First-principles data

r²SCAN+rVV10 run on hydrogenated amorphous silicon carbonitride (SiCN:H) with 39% H (modelled as Si36N22C28H54), reaction Si-H + H2 → Si-H + H2 of one molecule with one Si-H bond, at one 1.48 Å bond picked as typical, with the attacked Si bonded to 1 H, 1 N and 2 C, and the leaving H to 1 Si, at the transition state (remark: the glass is a bond-switching model; other bonds change too) finished: q_Bader(attacked Si) = 2.85 e, partial charge (Bader) on the leaving H = -0.30 e, Bader charge on the attacking H atom of the molecule = -0.52 e, net atomic charge of the transferred H from Bader analysis = 0.05 e
r²SCAN+rVV10 run on porous organosilica glass (SiCOH) with Me/Si = 2/3 (simulation cell: Si27C18O45H54), reaction Si-O + HCl → Si-Cl + H-O of one molecule with one Si-O bond, at one 1.63 Å bond picked for a low product, with the attacked Si bonded to 3 O and 1 C, and the leaving O to 2 Si at an angle of 151° to the bond, at the transition state (remark: the glass is a bond-switching model) finished: q_Bader(attacked Si) = 3.05 e, partial charge (Bader) on the leaving O = -1.52 e, net Bader charge on the reacting molecule's Cl = -0.76 e, net atomic charge of the transferred H from Bader analysis = 0.66 e